Zn2SSe (R3m, No. 160) | SevenNet-0 (machine-learned potential) | C44: 22.68 GPa